First-principles data

Q: What does GGA-PBEsol give for monoclinic Hg1 K1 O1 in No. 12?
A: The mean bond length between the O site and its 7 nearest neighbours is 2.685 Å.